DFT results

ZrTaSnS₆ (P3m1) by rVV10 -> bulk modulus 41 GPa
WRuCu₂ (I4/mmm) by DFT (PBEsol) -> bulk modulus 251 GPa
GaAlPSb (R3m) by DFT-LDA -> bulk modulus 70 GPa
Ti₂ZnGe (P4/mmm) by HSE06 hybrid DFT -> bulk modulus 132 GPa
Tl₃ClBr₂ (P-3m1) by PBEsol+SOC -> bulk modulus 22 GPa
Al4InNAs4 (Imm2) by MACE-MPA-0 (machine-learned potential) -> bulk modulus 79 GPa
Pt4GaSi (P4/mmm) by DFT (PBEsol) -> bulk modulus 216 GPa
CdHf₃N₄ (Pm-3m) by BEEF-vdW -> bulk modulus 233 GPa